At the r2SCAN ΔSCF on r2SCAN+rVV10 geometries level, a surface Au atom (bonded to 9 Au, and to Mo of the adsorbate; level with the adsorbate-free surface's top heavy atom; Au-Au 2.82 to 2.97 Å, Au-adsorbate Mo 3.12 Å) beside the adsorbed product of the step MoCl5 → MoCl4* + Cl* on bare Au(111) (coverage 0.86 per nm²) (remark: its lab check passed, but had no case like this; the real surface's full reconstruction is left out; the product may have lower forms) shows an Au 4f7/2 BE (vs. EF, one-point calibration to experiment) of 83.68 eV, an EB(Au 4f7/2) − EB(substrate Au 4f7/2) of -0.26 eV, an initial-state term of ΔEB(Au 4f7/2) relative to the substrate line of -0.25 eV and a final-state relaxation term in BE(Au 4f7/2) − BE(substrate Au 4f7/2) of -0.01 eV.